We ran PBE+D3(BJ) on Cu2PI [P-6m2, #187] (under 1.5 GPa) and found that its lattice constant a is 4.036 Å, its length of lattice vector c is 18.21 Å, its volumetric mass density is 5.526 g/cm^3, its mean distance to the closest neighbouring atom is 2.380 Å, its minimum first-shell coordination distance d_min of Cu is 2.274 Å and its largest Cu–ligand distance in the first coordination shell is 2.661 Å.
When Mg2HfSiP4 [I-4, #82] (under 10 GPa) is calculated with GGA-PBEsol, the atomic volume is 15.4 Å^3/atom.
We ran PW91 on InScSe3 [P6_3/mmc, #194] and found that its isotropic shear modulus μ (Hill approximation) is 13.57 GPa, its Hill-averaged Young's modulus is 37.63 GPa, its elastic tensor component C11 is 75.57 GPa, its elastic tensor component C12 is 66.94 GPa, its elastic tensor component C13 is 26.12 GPa and its elastic tensor component C33 is 107.5 GPa.
When a sheet of GeSb2Se2Te2 is calculated with GGA-PBEsol, the lattice constant a is 4.054 Å, the mean distance to the closest neighbouring atom is 2.839 Å, the thickness d from the bottommost to the topmost atom is 10.61 Å, the minimum first-shell coordination distance d_min of Ge is 2.633 Å and the largest Ge–ligand distance in the first coordination shell is 2.633 Å.
We ran GGA-PBEsol on Li2WO4 [Fd-3m, #227] and found that its wavenumber of the lowest-lying optical phonon at the Brillouin zone centre (negative if imaginary) is 95.20 cm⁻¹.
We ran GGA-PBEsol on CdAlGaTe4 [I-4, #82] and found that its atomic volume is 31.6 Å^3/atom.
We ran GGA-PBEsol on Li2HCl [R-3m] (+3% uniaxial strain along [1-100]) and found that its total energy per atom referenced to zero strain is 1.514 meV atom⁻¹ and its tension-positive uniaxial stress is 1.196 GPa.
We ran WC on BiSb6 [C2/m, #12] and found that its electronic DOS in a window of about ±0.2 eV centered on the Fermi energy is 0.516 states/eV per atom.
When La2Y2Lu2O9 [P3m1, #156] is calculated with mBJ (remark: doubtful), the harmonic mean of the directional hole effective masses is 6.872 m_e.
When EuNb6Sn4Ge [R-3m, #166] is calculated with PBE+U, the atomic volume is 21.4 Å^3/atom.
We ran HSE on a two-dimensional crystal of ZrSnS4 and found that its ionisation energy is 7.24 eV.
When SeS [C2, #5] (C2 ordering, 100% unlike pairs) is calculated with PBE0, the calculated Eg is 2.47 eV.